Simulation summary

When an In atom (bonded to 5 O; 3.80 Å from the defect) at an O vacancy (charge +2; the missing O was bonded to 2 In and 2 Zn; nearest metals In at 2.4 Å, Zn at 2.4 Å, Zn at 2.5 Å, In at 2.7 Å and Ga at 3.4 Å) in low-density amorphous structure of InGaZnO₄ at 5.24 grams per cubic centimetre is calculated with LAK on r2SCAN geometries (remark: such values missed their lab check, which had only other elements; a learned potential made the glass), the C_Q (e²qQ/h) of ¹¹⁵In is 112 MHz.